First-principles data

a-Al2O3/a-InGaZn4O7 interface with a nearby oxygen vacancy, 0.7 Å into the amorphous Al2O3 from interface 1, at a site bonded to 2 Al + 1 Zn; HSE (remark: one site in one model; one charge is only metastable; includes a wider rearrangement of the stack; not converged with the cell's size; a lower structure may be missing; this method missed its lab check; includes rebonding); unrelaxed trap level (+1 → +2, initial-state geometry) above the valence band top of amorphous InGaZn4O7: 0.51 eV; lattice relaxation energy following the vertical +1 → +2 transition: 3.43 eV; configuration-coordinate difference ΔQ between the +2 and +1 charge states: 11.9 amu^½ Å